First-principles data

1. alpha-Al2O3 (space group R-3c), (10-11) surface, 4.0 Å film: GGA-PBE electron affinity 3.6 eV; vs experiment: Al2O3 (amorphous): electron affinity = 3 eV
2. SnSSe (space group Cm), freestanding sheet, 2-layer slab: HSE06@PBE (remark: doubtful) electron affinity 5.0 eV
3. monoclinic YNbO4 (010), 10.9 Å thick layer: GGA-PBE electron affinity 3.7 eV
4. BeGePAs (11-20) (space group R3m), 7.6 Å thick layer: GGA-PBE electron affinity 4.8 eV